{"compound": "SrAl2Sb2O7", "space_group": "R32", "method": "r²SCAN", "magnetization M [Bohr magnetons per atom]": 0.00}
{"compound": "K₂O₂", "space_group": "#71", "method": "r2SCAN+rVV10", "magnetization M [Bohr magnetons per atom]": 0.00}
{"compound": "Na5As2H", "space_group": "P4mm", "method": "HSE06", "computed band-gap energy [eV]": 0.97}
{"compound": "LuNbN2", "space_group": "P63/mmc", "method": "r²SCAN", "density [g cm⁻³]": 10.55, "energy relative to competing phases [meV atom⁻¹]": -39, "cohesive energy Ec [eV/atom]": 6.83}